First-principles data

Calculations on the reaction OH* + BuSH → SBu* + H2O (BuSH = butanethiol) on Si0.5Ge0.5(100), with OH on each dimer's Si and H on its Ge, on alternate sides of the row (A = 1.22 nm², P = 10 Pa) with transition-state theory on optB88-vdW//r²SCAN+rVV10 (remark: r2SCAN+rVV10 missed its lab check on sticking probabilities; one random arrangement of the alloy; with estimated vibrations) yield a Arrhenius activation energy of the reaction from the adsorbed state (250 °C) of 1.34 eV, a log10 of the rate constant of the reaction from the adsorbed state in s⁻¹ (250 °C) of -1.3, a log10 of the reverse rate constant in s⁻¹ (250 °C) of 1.5 and a log10 of the reaction probability per collision (250 °C) of -12.2.
Calculations on the reaction [C6H4N3]* + Hf(NMe2)4 → NMe2* + [C6H4N3]Hf(NMe2)3 (Hf(NMe2)4 = tetrakis(dimethylamido)hafnium) at a full inhibitor layer of benzotriazole (bound by benzotriazole + NH2* → C6H4N3* + NH3; 3.4 per nm²) on amorphous Si3N4 with 4.3 NH2 and 4.3 NH per nm² (1.16 nm² cell, gas at 10 Pa) with transition-state theory on optB88-vdW//r²SCAN+rVV10 (remark: not checked against measurements; from a constrained structure, not a true saddle; its edge-sharing tetrahedra may be unusually reactive; one patch of a glass that a learned potential made; the slab has a lower form; with estimated vibrations) yield a Arrhenius activation energy of the reaction from the adsorbed state (250 °C) of 3.17 eV, a log10 of the rate constant of the reaction from the adsorbed state in s⁻¹ (250 °C) of -22.0 and a log10 of the reaction probability per collision (250 °C) of -33.1.
With transition-state theory on optB88-vdW//r²SCAN+rVV10, we obtain for the reaction Ru(chd)(CO)3 → Ru(chd)(CO)2* + CO (Ru(chd)(CO)3 = tricarbonyl(1,3-cyclohexadiene)ruthenium) on amorphous SiO2 with 4.1 OH per nm² (1.45 nm² cell, gas at 10 Pa) (remark: r2SCAN+rVV10 missed its lab check on sticking probabilities; a lower path may exist; one patch of a glass that a learned potential made; the slab has a lower form; with estimated vibrations) a Arrhenius activation energy of the reaction from the adsorbed state (250 °C) of 1.73 eV, a log10 of the rate constant of the reaction from the adsorbed state in s⁻¹ (250 °C) of -1.8, a log10 of the reverse rate constant in s⁻¹ (250 °C) of 11.7 and a log10 of the reaction probability per collision (250 °C) of -10.7.
Calculations on the reaction Hf(NEtMe)4 → C12H31HfN4* + H* (by C-H scission; Hf(NEtMe)4 = tetrakis(ethylmethylamido)hafnium) at a full inhibitor layer of butanal (bound by butanal → C4H7O* + ½ H2; 3.8 per nm²), less one molecule per cell, on bare Ru(0001) slab (A = 1.57 nm², P = 10 Pa) with transition-state theory on optB88-vdW//r²SCAN+rVV10 (remark: not checked against measurements; the inhibitors move aside, over an unknown barrier; with estimated vibrations) yield a Arrhenius activation energy of the reaction from the adsorbed state (250 °C) of 0.59 eV, a log10 of the rate constant of the reaction from the adsorbed state in s⁻¹ (250 °C) of 4.1, a log10 of the reverse rate constant in s⁻¹ (250 °C) of 4.1 and a log10 of the reaction probability per collision (250 °C) of -4.3.
With transition-state theory on r²SCAN+rVV10, we obtain for the reaction [C4H9O3P]H* + HfCl4 → [C4H9O3P]HfCl3* + HCl at a full inhibitor layer of butylphosphonic acid (bound by BuPO3H2 + OH* → PC4H10O3* + H2O; 4.7 per nm²), less one molecule per cell, on a-Ta$_{2}$O$_{5}$ slab with 4.7 surface OH per nm² (A = 1.27 nm², P = 10 Pa) (remark: not checked against measurements; from a constrained structure, not a true saddle; one patch of a glass that a learned potential made; the products lie above the transition state; the reference layer relaxed to a lower form; the slab has a lower form; with estimated vibrations) a Arrhenius activation energy of the reaction from the adsorbed state (250 °C) of 0.57 eV, a log10 of the prefactor of the reaction from the adsorbed state in s⁻¹ (250 °C) of 13.1, a log10 of the rate constant of the reaction from the adsorbed state in s⁻¹ (250 °C) of 7.6 and a log10 of the reaction probability per collision (250 °C) of 0.0.
Calculations on the reaction O-H* + MoCl5 → O-MoCl4* + HCl at a full inhibitor layer of aniline (bound by aniline + OH* → C6H6N* + H2O; 2.3 per nm²) on hydroxylated monoclinic ZrO$_{2}$ ($\bar{1}$11) surface with a bridging OH density of 4.5 nm⁻² (A = 1.33 nm², P = 10 Pa) with transition-state theory on rev-vdW-DF2//r²SCAN+rVV10 (remark: not checked against measurements; from a constrained structure, not a true saddle; with estimated vibrations) yield a Arrhenius activation energy of the reaction from the adsorbed state (400 °C) of 1.31 eV, a log10 of the rate constant of the reaction from the adsorbed state in s⁻¹ (400 °C) of 3.3, a log10 of the reverse rate constant in s⁻¹ (400 °C) of 10.3 and a log10 of the reaction probability per collision (400 °C) of -3.3.
Calculations on the reaction Mo(PhEt)2 → C16H19Mo* + H* (by C-H scission, on the surface's metal atoms; Mo(PhEt)2 = bis(ethylbenzene)molybdenum) at a full inhibitor layer of bis(dimethylamino)dimethylsilane (bound by SiMe2(NMe2)2 → SiC4H12N* + C2H6N*; 1.1 per nm²) on bare TiN(100) slab (A = 1.78 nm², P = 10 Pa) with transition-state theory on rev-vdW-DF2//r²SCAN+rVV10 (remark: not checked against measurements; with estimated vibrations) yield a Arrhenius activation energy of the reaction from the adsorbed state (250 °C) of 1.78 eV, a log10 of the rate constant of the reaction from the adsorbed state in s⁻¹ (250 °C) of -4.3 and a log10 of the reverse rate constant in s⁻¹ (250 °C) of 11.7.
With transition-state theory on rev-vdW-DF2//r²SCAN+rVV10, we obtain for the reaction O-H* + Hf(NMe2)4 → O-Hf(NMe2)3* + HNMe2 (Hf(NMe2)4 = tetrakis(dimethylamido)hafnium) at a full inhibitor layer of trichloro(propyl)silane (bound by Si(nPr)Cl3 + H* → SiC3H7Cl2* + HCl; 2.5 per nm²) on amorphous HfO2 with 6.7 OH per nm² (1.19 nm² cell, gas at 10 Pa) (remark: not checked against measurements; a higher saddle may lie on the way; a surface atom is drawn up, over an unknown barrier; an unconfirmed saddle; one patch of a glass that a learned potential made; with estimated vibrations) a Arrhenius activation energy of the reaction from the adsorbed state (250 °C) of 1.96 eV, a log10 of the rate constant of the reaction from the adsorbed state in s⁻¹ (250 °C) of -10.3 and a log10 of the reaction probability per collision (250 °C) of -23.1.
With transition-state theory on rev-vdW-DF2//r²SCAN+rVV10, we obtain for the reaction Ru(EtCp)2 → C14H17Ru* + H* (by C-H scission; Ru(EtCp)2 = bis(ethylcyclopentadienyl)ruthenium) at a full inhibitor layer of pyridine (bound by pyridine → C5H4N* + ½ H2; 4.7 per nm²) on bare Cu(111) slab (A = 1.48 nm², P = 10 Pa) (remark: not checked against measurements; the inhibitors move aside, over an unknown barrier; with estimated vibrations) a Arrhenius activation energy of the reaction from the adsorbed state (250 °C) of 2.51 eV, a log10 of the rate constant of the reaction from the adsorbed state in s⁻¹ (250 °C) of -10.3, a log10 of the reverse rate constant in s⁻¹ (250 °C) of 9.4 and a log10 of the reaction probability per collision (250 °C) of -24.5.
With transition-state theory on r²SCAN+rVV10, we obtain for the reaction N-H* + MoO2(acac)2 → N-MoO(OH)(acac)2* (MoO2(acac)2 = bis(acetylacetonato)dioxomolybdenum) on AlN(0001) with 75% of the surface Al atoms bearing NH$_{2}$ and 25% bearing NH$_{3}$ (A = 1.00 nm², P = 10 Pa) (remark: this method missed its lab check on sticking probabilities; a higher saddle may lie on the way; crowded by its periodic images; other bonds change too; the polar slab has an unscreened field; with estimated vibrations) a Arrhenius activation energy of the reaction from the adsorbed state (250 °C) of 1.23 eV, a log10 of the prefactor of the reaction from the adsorbed state in s⁻¹ (250 °C) of 11.1, a log10 of the rate constant of the reaction from the adsorbed state in s⁻¹ (250 °C) of -0.8, a log10 of the reverse rate constant in s⁻¹ (250 °C) of 4.7 and a log10 of the forward rate per site in s⁻¹, ignoring the reverse reaction (250 °C) of -6.8.
With transition-state theory on r²SCAN+rVV10, we obtain for the reaction Hf(NMe2)4 → C8H23HfN4* + H* (by C-H scission; Hf(NMe2)4 = tetrakis(dimethylamido)hafnium) on bare CoSi2(111), ending in a Si-Co-Si trilayer (1.10 nm² cell, gas at 10 Pa) (remark: this method missed its lab check on sticking probabilities; with estimated vibrations) a Arrhenius activation energy of the reaction from the adsorbed state (250 °C) of 1.20 eV, a log10 of the prefactor of the reaction from the adsorbed state in s⁻¹ (250 °C) of 13.2, a log10 of the rate constant of the reaction from the adsorbed state in s⁻¹ (250 °C) of 1.6, a log10 of the reverse rate constant in s⁻¹ (250 °C) of 10.1 and a log10 of the reaction probability per collision (250 °C) of 0.0.
With transition-state theory on r²SCAN+rVV10, we obtain for the reaction BuPO3H2 → O2P(OH)Bu* + H* (by O-H scission; BuPO3H2 = butylphosphonic acid) on bare Co(0001) slab (A = 1.47 nm², P = 10 Pa) (remark: this method missed its lab check on sticking probabilities) a Arrhenius activation energy of the reaction from the adsorbed state (250 °C) of 0.19 eV, a log10 of the prefactor of the reaction from the adsorbed state in s⁻¹ (250 °C) of 13.2, a log10 of the rate constant of the reaction from the adsorbed state in s⁻¹ (250 °C) of 11.4, a log10 of the reverse rate constant in s⁻¹ (250 °C) of 3.5 and a log10 of the reaction probability per collision (250 °C) of 0.0.
With transition-state theory on rev-vdW-DF2//r²SCAN+rVV10, we obtain for the reaction [C4H10O3P]* + Ru(tmm)(CO)3 → [C4H10O3P]Ru(tmm)(CO)2* + CO (Ru(tmm)(CO)3 = tricarbonyl(trimethylenemethane)ruthenium) at a full inhibitor layer of butylphosphonic acid (bound by BuPO3H2 + H* → PC4H10O3* + H2; 5.1 per nm²), less one molecule per cell, on H-passivated Si(100)-2×1 with each dimer atom bonded to one H (A = 1.18 nm², P = 10 Pa) (remark: not checked against measurements; from a constrained structure, not a true saddle; with estimated vibrations) a Arrhenius activation energy of the reaction from the adsorbed state (250 °C) of 2.38 eV, a log10 of the rate constant of the reaction from the adsorbed state in s⁻¹ (250 °C) of -8.5, a log10 of the reverse rate constant in s⁻¹ (250 °C) of 10.8 and a log10 of the reaction probability per collision (250 °C) of -22.3.
Calculations on the reaction C2H5O* + H2 → EtOH + H* at a full inhibitor layer of ethanol (bound by EtOH + OH* → C2H5O* + H2O; 5.4 per nm²) on amorphous Al2O3 with 7.2 OH per nm² (1.11 nm² cell, gas at 10 Pa) with transition-state theory on optB88-vdW//r²SCAN+rVV10 (remark: r2SCAN+rVV10 missed its lab check on layers' densities and losses; one patch of a glass that a learned potential made; the reference surface relaxed to a lower form; the slab has a lower form) yield a Arrhenius activation energy of the reaction from the adsorbed state (250 °C) of 1.49 eV, a log10 of the rate constant of the reaction from the adsorbed state in s⁻¹ (250 °C) of -3.0, a log10 of the reverse rate constant in s⁻¹ (250 °C) of 12.7, a Arrhenius activation energy of desorption of the gaseous product (250 °C) of 0.72 eV, a log10 of the rate constant of desorption of the gaseous product in s⁻¹ (250 °C) of 11.2 and a log10 of the reaction probability per collision (250 °C) of -18.6.
With transition-state theory on optB88-vdW//r²SCAN+rVV10, we obtain for the reaction Hf(OiPr)4 → C12H27HfO4* + H* (by C-H scission; Hf(OiPr)4 = tetraisopropoxohafnium) at a full inhibitor layer of acetic acid (bound by AcOH → C2H3O2* + ½ H2; 7.4 per nm²) on bare W(110) (1.48 nm² cell, gas at 10 Pa) (remark: not checked against measurements; from a constrained structure, not a true saddle; the inhibitors move aside, over an unknown barrier; with estimated vibrations) a Arrhenius activation energy of the reaction from the adsorbed state (250 °C) of 4.33 eV, a log10 of the rate constant of the reaction from the adsorbed state in s⁻¹ (250 °C) of -32.0 and a log10 of the reaction probability per collision (250 °C) of -41.8.
Calculations on the reaction Mo(cht)(CO)3 → Mo(cht)(CO)2* + CO (Mo(cht)(CO)3 = tricarbonyl(cycloheptatriene)molybdenum) on Cu$_{2}$O(100) with 5.6 bridging OH/nm² (model of native copper oxide) (A = 1.43 nm², P = 10 Pa) with transition-state theory on optB88-vdW//r²SCAN+rVV10 (remark: r2SCAN+rVV10 missed its lab check on sticking probabilities) yield a Arrhenius activation energy of the reaction from the adsorbed state (250 °C) of 1.43 eV, a log10 of the rate constant of the reaction from the adsorbed state in s⁻¹ (250 °C) of -1.6, a log10 of the reverse rate constant in s⁻¹ (250 °C) of 8.1 and a log10 of the reaction probability per collision (250 °C) of -11.1.
Calculations on the reaction MoCl5 → MoCl4* + Cl* at a full inhibitor layer of ethanol (bound by EtOH → C2H5O* + ½ H2; 4.2 per nm²), less one molecule per cell, on bare Pt(111) (1.67 nm² cell, gas at 10 Pa) with transition-state theory on optB88-vdW//r²SCAN+rVV10 (remark: not checked against measurements; from a constrained structure, not a true saddle; the inhibitors move aside, over an unknown barrier; with estimated vibrations) yield a Arrhenius activation energy of the reaction from the adsorbed state (400 °C) of 0.54 eV, a log10 of the rate constant of the reaction from the adsorbed state in s⁻¹ (400 °C) of 9.1, a log10 of the reverse rate constant in s⁻¹ (400 °C) of 9.3 and a log10 of the forward rate per site in s⁻¹, ignoring the reverse reaction (400 °C) of 4.1.
Calculations on the reaction [C4H4N]* + Mo(CO)6 → [C4H4N]Mo(CO)5* + CO at a full inhibitor layer of pyrrole (bound by pyrrole → C4H4N* + ½ H2; 4.6 per nm²) on bare Mo(110) slab (A = 1.54 nm², P = 10 Pa) with transition-state theory on rev-vdW-DF2//r²SCAN+rVV10 (remark: not checked against measurements; with estimated vibrations) yield a Arrhenius activation energy of the reaction from the adsorbed state (250 °C) of 0.90 eV, a log10 of the rate constant of the reaction from the adsorbed state in s⁻¹ (250 °C) of 0.3, a log10 of the reverse rate constant in s⁻¹ (250 °C) of 7.6 and a log10 of the reaction probability per collision (250 °C) of -12.6.
Calculations on the reaction O-H* + MoO2Cl2 → O-MoO2Cl* + HCl at a full inhibitor layer of (dimethylamino)trimethylsilane (bound by SiMe3(NMe2) + H* → SiC3H9* + C2H7N; 2.7 per nm²), less one molecule per cell, on Mo native oxide, modeled as a-MoO$_{3}$ with 4.1 OH/nm² (A = 1.46 nm², P = 10 Pa) with transition-state theory on ωB97M-V//r²SCAN+rVV10 (remark: not checked against measurements; from a constrained structure, not a true saddle; one patch of a glass that a learned potential made; with estimated vibrations) yield a Arrhenius activation energy of the reaction from the adsorbed state (400 °C) of 0.88 eV, a log10 of the rate constant of the reaction from the adsorbed state in s⁻¹ (400 °C) of 6.6 and a log10 of the reaction probability per collision (400 °C) of -4.5.
With transition-state theory on ωB97M-V//r²SCAN+rVV10, we obtain for the reaction O-H* + Ru(EtCp)2 → O-Ru(EtCp)* + EtCpH (Ru(EtCp)2 = bis(ethylcyclopentadienyl)ruthenium) at a full inhibitor layer of acetylacetone (enol) (bound by Hacac + OH* → C5H7O2* + H2O; 2.0 per nm²), less one molecule per cell, on a-TiO$_{2}$ slab with 4.1 surface OH per nm² (A = 1.46 nm², P = 10 Pa) (remark: not checked against measurements; one patch of a glass that a learned potential made; with estimated vibrations) a Arrhenius activation energy of the reaction from the adsorbed state (250 °C) of 2.89 eV, a log10 of the rate constant of the reaction from the adsorbed state in s⁻¹ (250 °C) of -15.2, a log10 of the reverse rate constant in s⁻¹ (250 °C) of 1.0, a Arrhenius activation energy of desorption of the gaseous product (250 °C) of 0.86 eV, a log10 of the rate constant of desorption of the gaseous product in s⁻¹ (250 °C) of 10.0 and a log10 of the reaction probability per collision (250 °C) of -23.9.
With transition-state theory on r²SCAN+rVV10, we obtain for the reaction H2 → H* + H* on bare NiSi(010), in the setting Pnma, whose b is the shortest axis (1.13 nm² cell, gas at 10 Pa) (remark: this method missed its lab check on barriers; the slab has a lower form) a Arrhenius activation energy of the reaction from the adsorbed state (250 °C) of 0.36 eV, a log10 of the prefactor of the reaction from the adsorbed state in s⁻¹ (250 °C) of 12.9, a log10 of the rate constant of the reaction from the adsorbed state in s⁻¹ (250 °C) of 9.4, a log10 of the reverse rate constant in s⁻¹ (250 °C) of 11.0 and a log10 of the reaction probability per collision (250 °C) of -3.3.